DFT results

Within LDA, tetragonal (P42/nmc) Hf0.75Zr0.25O2 with La on 12.5% of the cation sites and compensating vacancies on 3.12% of the O sites (stress-free, one quasi-random Hf21Zr7La4O62 cell) (remark: the same calculation in r2SCAN+rVV10 missed its lab check; the tetragonal cell is distorted, and is tetragonal only on average; nearer to cubic than to tetragonal) is found to have an energy relative to the polar Pca21 phase of -34.0 meV per formula unit.